Computed values

LaSi2TaO8 (I-4m2) by PBE (remark: doubtful) → mean electron mass 2.37 m_e
rock-salt ScBi (Fm-3m) by PBE → volume 28 Å³/atom
Fe7CoPdNi5 (P4mm) by MACE-MPA-0 (machine-learned potential) → volume 12 Å³/atom
Ba2AlTaO6 (Fm-3m), started as R-3 by RPBE → calculated band gap 3.5 eV
Fe2CoPdNi4 (Pmmm), -1.5% uniaxial strain along [010] by PET-OMat-S (machine-learned potential) → volume 12 Å³/atom
FeMoPBi (P3m1), +2.25% shear strain between [0001] and [1-100] by SCAN → density of states at the Fermi level 0.672 states/eV per atom, mean Fermi velocity 3.014 10⁵ m/s, spin polarisation near the Fermi level -53.13 %, largest spin moment on one atom 1.881 μB
ordered W0.5Mo0.5SSe (Pm) by PBE+D3(BJ) → hole mass (harmonic mean over directions) 0.826 m_e
CdCl2 (R-3m) by PBE+D3(BJ) → density 4.057 g/cm³, mean distance to the nearest neighbour 2.655 Å, lattice constant a 3.858 Å, lattice constant c 17.46 Å, mean distance from the Cl site to its 3 nearest neighbours 2.655 Å; vs lab value: density 4.07 g/cm³ (hexagonal), a = 3.845, c = 17.457 Å (CdCl2 type)
ordered WSe1.5S0.5, isolated sheet by PBE (remark: without LO-TO splitting) → top optical phonon 388 cm-1
Hf4Fe7Ge6 (Im-3m) by PBE → volume 14 Å³/atom
Ge2As2O5 (P-3m1) by vdW-DF (remark: doubtful: the gap is so narrow that the bands may be crossed or inverted) → calculated smallest direct gap 0.583 eV
Ru5Co3Ni2 (Cmmm) by MACE-MPA-0 (machine-learned potential) (remark: without LO-TO splitting) → top optical phonon 201 cm-1